DFT results

crystal, symmetry, system, method, remark, result, measured
trigonal cadmium zinc telluride (Cd₂ZnTe₃), P3m1, "(112̄0) face, 6.7 Å thick layer", PBE+D3(BJ), doubtful: it includes the strain energy of another functional's geometry, surface energy 0.40 J/m2, -
trigonal CdMgSTe, P3m1, "(112̄0) face, 4.3 Å thick layer", DFT-PBEsol, -, surface energy 0.27 J/m2, -
monoclinic Ta₆C₅Si, C2/m, -, PET-OMAD-S (machine-learned potential), -, shear modulus (Hill average) 148.5 GPa; Young's modulus (Hill average) 376.6 GPa, -
monoclinic SnPtS₃Se, Pm, -, PBE+D3(BJ), doubtful, static dielectric constant 18.9, -
trigonal Ga₂AlP₂As, P3m1, "neutral V_{P} defect (next to 1 Al and 3 Ga), periodic cell with 24 atoms", DFT-PBEsol, -, mean outward shift of the defect site's first shell of neighbours -0.160 Å; largest shift of a host atom 0.483 Å, -
trigonal cesium cadmium lead fluoride (Cs₃CdPb₂F₉), P3̄m1, -, HSE06@PBE, -, calculated band gap 4.97 eV, -
trigonal Bi₃Te₂Se, P3m1, "neutral Se_{Bi} defect (site 6 of 6), 36-atom cell, chemical potentials of the pure elements", PBE+D3(BJ), doubtful, formation energy -0.05 eV, -
rocksalt lead monotelluride, -, "(001) face, 6.4 Å thick layer", HSE06@PBE, -, calculated band gap 1.50 eV, bulk PbTe (Fm-3m): band gap = 0.32 eV (direct)